First-principles data

Na2CeO3 (space group C2/m) was studied in r2SCAN+rVV10, where its net moment equals 0.00 μB/atom.

Within GGA-PBEsol, rhombohedral Ca2MgAg3 (space group R-3m) is found to have a net moment of 0.00 μB/atom.

rhombohedral Ti2Al7C (space group R-3m) was studied in r²SCAN, where its net moment equals 0.00 μB/atom.

orthorhombic Cs3GeI3Br2 (space group Amm2) was studied in r²SCAN, where its net moment equals 0.00 μB/atom.